Compound	Space group	Case	Functional	Remark	Result
SiOCH model surface of methylated a-SiO2 (2.8 Si-CH3/nm², 1.4 OH/nm²)	-	WCl5 adsorbed, lateral cell area 1.45 nm², under 10 Pa of gas	transition-state theory on rev-vdW-DF2//r2SCAN+rVV10	not checked against measurements; one patch of a glass that a learned potential made; the slab may have a lower form	log10 of the equilibrium fractional coverage by the intact molecule at 250 °C, ignoring reactions -7.4
bare Mo(110)	-	reaction Ru(tmm)(CO)3 → Ru(tmm)(CO)3* (between the inhibitors; Ru(tmm)(CO)3 = tricarbonyl(trimethylenemethane)ruthenium) at a full inhibitor layer of ethanol (bound by EtOH → C2H5O* + ½ H2; 5.9 per nm²), less one molecule per cell,, 1.54 nm² cell, gas at 10 Pa	transition-state theory on rev-vdW-DF2//r2SCAN+rVV10	not checked against measurements; a lower path may exist; from a constrained structure, not a true saddle; the inhibitors move aside, over an unknown barrier; the reference layer relaxed to a lower form; the top may be a constrained point on the way into the layer; with estimated vibrations	log10 of net reaction events per site per second at 150 °C, disregarding competing reactions -14.8; log10 of net reaction events per site per second at 250 °C, disregarding competing reactions -12.4; log10 of net reaction events per site per second at 350 °C, disregarding competing reactions -10.7
gas-phase dissociative ionization e⁻ + Zn(tBu) → Zn + tBu⁺ + 2 e⁻	-	-	B2GP-PLYP-D3(BJ)//ωB97X-D3(BJ)	not checked against measurements	thermochemical threshold at 0 K 6.98 eV
NH3(a) → NH2(a) + H(a) on the Al-terminated (110) face of Al3Ta	-	-	harmonic transition-state theory on rev-vdW-DF2	this method missed its lab check on barriers; a lower minimum than the products' lies just after the saddle	log10 of the reverse rate coefficient in s⁻¹ per surface site at 300 °C, for unit coverages of the reacting species 1.3
reaction CH3C(C)CH3* → CH3C(C)CH2* + H* on β-Mo2N(001)	-	-	non-spin-polarized r2SCAN+rVV10//rev-vdW-DF2 in VASP	the same calculation in rev-vdW-DF2 missed its lab check; these minima needn't be the lowest	E_a,fwd (from the adjacent pre-TS minimum) 0.731 eV; intrinsic reverse barrier from the local minimum adjoining the transition state on the product side 0.784 eV
the gas-phase oxidative addition Ru(dmbd)(CO)2 + NH3 → RuH(dmbd)(NH2)(CO)2	-	dmbd: 2,3-dimethylbutadiene	r2SCAN-D4//ωB97X-D3(BJ) (ωB97X-V for some structures)	the same calculation in ωB97M-V missed its lab check on transition metals' reaction enthalpies; a species has a lower, rearranged form	enthalpy of reaction at 298 K 22.8 kJ/mol
amorphous gallium zinc oxide with an atomic Ga:Zn ratio of 1:1	-	Ga atom (bonded to 4 O; 2.24 Å from the defect) at interstitial H (charge -1; as H on metal; nearest metals Zn at 1.6 Å, Ga at 2.2 Å, Ga at 2.4 Å, Ga at 2.9 Å and Ga at 3.0 Å)	r2SCAN	such values missed their lab check; a learned potential made the glass; usually not the lowest form at this charge; the sign means little, as η is near 1	⁷¹Ga quadrupolar coupling constant C_Q -22.6 MHz; quadrupolar asymmetry parameter η_Q 0.97
diffusion of the As interstitial or interstitialcy along the Σ13 (510)[001] symmetric tilt grain boundary in diamond-cubic Si	-	q = 0	DD-PBE0	not checked against measurements	E(segregated defect) − E(same defect in bulk Si) -2.09 eV
low-density a-InGaZnO4 (ρ = 5.24 g/cm³)	-	In atom (bonded to 4 O and 1 H; to 5 O without the defect; 1.97 Å from the defect) at an O vacancy holding one H (charge +1; as H on metal; the missing O was bonded to 1 In, 1 Ga and 1 Zn; nearest metals Zn at 1.9 Å, In at 2.2 Å, Zn at 2.7 Å, Ga at 2.9 Å and In at 3.2 Å)	r2SCAN	not checked against measurements; a learned potential made the glass; without the cell's charged background, about 0.2 eV higher per unit of positive charge; with the core hole its sign may differ	ΔE_B(In 1s, initial state) with respect to the pristine-film In average 0.81 eV; initial-state chemical shift of the In 1s XPS binding energy from the same atom's defect-free value 0.23 eV
C	#227	substitutional antimony (Sb_C), uncharged, spin moment 1 μ_B per defect, 1e20 defects per cm³	PBEsol (partly with r2SCAN force constants) + T-matrix and Boltzmann transport	the same calculation in r2SCAN missed its lab check; leaves out scattering by the defect's spin or reorientation; rough, as its electronic state depends on the k-points; the force constants are rough; sensitive to a small gap between the defect's levels	average inverse relaxation time for phonon-defect scattering at 4 THz (mass term only) 7.3 ns⁻¹; average inverse relaxation time for phonon-defect scattering at 6 THz (mass term only) 150 ns⁻¹; average inverse relaxation time for phonon-defect scattering at 8 THz (mass term only) 780 ns⁻¹; average inverse relaxation time for phonon-defect scattering at 12 THz (mass term only) 96 ns⁻¹; average inverse relaxation time for phonon-defect scattering at 16 THz (mass term only) 59 ns⁻¹; average inverse relaxation time for phonon-defect scattering at 24 THz (mass term only) 80 ns⁻¹
aqueous cleavage of the Si-P bond of SiH2(OH)-PH2 (a cluster model of phosphorus-doped silicon) by HF	-	1 M etchant, 3 more waters treated explicitly, associative channel	B3LYP-D4/C-PCM	this method missed its lab check	Gibbs free energy rise ΔG (25 °C, between the two barrier-defining points of ωB97M-V) 62.5 kJ/mol
the gas-phase reaction CCl4 → CCl3 + Cl	-	-	r2SCAN-D4//PBE0-D3(BJ)	-	bond dissociation enthalpy at 298 K 264.8 kJ/mol
aqueous oxidation of the Si-Si bond of SiH2-SiH2 in the ring SiH2(SiH2)5 (a cluster model of amorphous silicon) by HO2⁻	-	3 extra explicit H2O, [etchant] = 1 M, multistep oxidation, not the lowest path found	PBE0-D3(BJ)/SMD//B3LYP-D4	this method missed its lab check	effective activation Gibbs energy at 25 °C (maximum rise above the lowest preceding minimum, reactants included) 50.4 kJ/mol
surface step C2H5* + O* → CH3CH* + OH* on the (111) face of platinum	-	-	rev-vdW-DF2	this method missed its lab check	activation energy relative to the separately adsorbed reactants 1.29 eV
bare W(110)	-	reaction HfCl4 → HfCl3* + Cl* at a full inhibitor layer of 1,2,4-triazole (bound by triazole → C2H3N3*; 2.7 per nm²), less one molecule per cell,, 1.48 nm² cell	rev-vdW-DF2//r2SCAN+rVV10	not checked against measurements; an unconfirmed saddle	saddle-point energy relative to the isolated reactants -2.89 eV; activation energy E_a referenced to the adsorbed state 0.15 eV; change in transition-state energy due to the inhibitor (inhibited − uninhibited, most favorable site on each) -0.27 eV
2nd intermediate of Si-Ge scission in SiGe wet etching (etchant HF, water solvent, cluster model SiH2F-GeH3)	-	3 further explicit waters, etchant at 1 mol/L, associative path; at this point: with the bond broken and a new group on the center	B3LYP-D4/C-PCM	-	Si-Ge bond distance (bond to the leaving group) 3.638 angstrom
amorphous In-Ga-Zn oxide (In:Ga:Zn = 3:1:2)	-	In atom (bonded to 5 O and 1 H; to 6 O without the defect; 2.32 Å from the defect) at an O vacancy holding two H (charge +2; as one H on metal and a hydroxyl; the missing O was bonded to 4 In; nearest metals In at 2.0 Å, In at 2.2 Å, In at 2.3 Å, In at 2.5 Å and Ga at 3.5 Å)	LAK on r2SCAN geometries	such values missed their lab check, which had only other elements; a learned potential made the glass; includes a lasting rearrangement of the glass	¹¹⁵In quadrupolar coupling constant C_Q -123 MHz
gaseous WF5(OH)	-	name: pentafluoro(hydroxo)tungsten	ωB97M-V//ωB97X-D3(BJ)	not checked against measurements	ionisation energy (vertical) 13.80 eV; adiabatic IP 11.91 eV; vertical electron affinity 2.19 eV; adiabatic electron affinity 2.83 eV; vertical detachment energy of the anion 3.55 eV
wurtzite Zn0.67Mg0.33O with Y on 4.17% of the cation sites and compensating vacancies on 2.08% of the cation sites	-	stress-free, one quasi-random Zn29Mg16Y2O48 cell, single domain	HSE06	the same calculation in r2SCAN+rVV10 missed its lab check	piezoelectric coefficient d33 17.0 pm/V; piezoelectric coefficient d31 -6.8 pm/V; piezoelectric coefficient d15 -7.6 pm/V; substrate-clamped piezoelectric response d33,f along c 9.28 pm/V
an O vacancy near the interface of amorphous Al2O3 on amorphous In3GaZn2O8	-	2.0 Å into the amorphous Al2O3 from interface 1, at a site bonded to 2 Al + 1 In	HISS	one site in one model; one charge is only metastable; a nearby site is lower; a lower state of another sort isn't counted; includes a wider rearrangement of the stack; not converged with the cell's size; a lower structure may be missing; the same calculation in HSE06 missed its lab check	E(+2/+1) − E_V, with E_V of amorphous In3GaZn2O8 3.93 eV; E(+2/0) − E_V, with E_V of amorphous In3GaZn2O8 3.35 eV
gaseous Mo(NtBu)2	-	name: bis(tert-butylimido)molybdenum	binary-encounter-Bethe (BEB) theory on Hartree-Fock orbitals with an ωB97M-V threshold	not checked against measurements; Hartree-Fock's electronic state may differ from DFT's; a ground state's spin is unsure	total EI cross section (50 eV) 27.9 Å²; total EI cross section (70 eV) 29.7 Å²; total EI cross section (100 eV) 29.0 Å²; total EI cross section (200 eV) 23.1 Å²; total EI cross section (500 eV) 13.6 Å²; total EI cross section (1000 eV) 8.26 Å²
Si-Si bond cleavage in Si(SiH3)3-SiH3 (a cluster model of silicon) by HF in aqueous solution	-	1 M etchant, 3 more waters treated explicitly, associative channel	ωB97M-V/C-PCM//B3LYP-D4	this method missed its lab check; the change with temperature is unreliable	lg(k/s⁻¹) per bond from Eyring theory at 80 °C and c(etchant) = 1 mol/L -12.0
clean Cu(111) surface	-	reaction Ru(EtCp)2 → Ru(EtCp)* + EtCp* (Ru(EtCp)2 = bis(ethylcyclopentadienyl)ruthenium) at a full inhibitor layer of benzotriazole (bound by benzotriazole → C6H4N3* + ½ H2; 4.7 per nm²), lateral cell area 1.48 nm², under 10 Pa of gas	transition-state theory on r2SCAN+rVV10	not checked against measurements; a surface atom is drawn up, over an unknown barrier; from a constrained structure, not a true saddle; the final products' energy is unknown; with estimated vibrations	log10 of net reaction events per site per second at 150 °C, disregarding competing reactions -47.2; log10 of net reaction events per site per second at 250 °C, disregarding competing reactions -38.3; log10 of net reaction events per site per second at 350 °C, disregarding competing reactions -32.2
the reaction Si2* → 2 Si* on Al-terminated γ-TiAl(110)	-	-	harmonic transition-state theory on r2SCAN+rVV10//rev-vdW-DF2	the same calculation in rev-vdW-DF2 missed its lab check on barriers; the saddle has no imaginary mode on a rigid slab; the slab's lower magnetic state isn't used	log10 of the forward rate constant in s⁻¹ at 200 °C 7.0; log10 of the forward rate constant in s⁻¹ at 300 °C 8.1; log10 of the forward rate constant in s⁻¹ at 400 °C 8.8; log10 of the reverse rate coefficient in s⁻¹ per surface site at 300 °C, for unit coverages of the reacting species 12.0